DFT results

Q: What does r2SCAN give for Ba4Mg2BiAsSb2 in Pm?
A: The softest optical mode frequency at q = 0 (negative if unstable) is 42.04 cm^-1.

Q: What does PET-OMat-S (machine-learned potential) give for Sc2Cu3Ga in R-3m?
A: The softest optical mode frequency at q = 0 (negative if unstable) is 101.9 cm^-1.

Q: What does PBEsol+D3(BJ) give for hexagonal La₂O₃ in P3̄m1, #164?
A: The softest optical mode frequency at q = 0 (negative if unstable) is 108.6 cm^-1, the mean clamped-ion dielectric constant is 4.918, the long-wavelength refractive index n∞ averaged over polarisation directions is 2.218 and the birefringence (ne − no) is -0.010.
Experiment gives it an electronic permittivity of 4 (refractive index squared) and a refractive index of 1.89 (at 2000 nm).

Q: What does vdW-DF2 give for GaAl3N2P2 in P3m1?
A: The softest optical mode frequency at q = 0 (negative if unstable) is 90.88 cm^-1.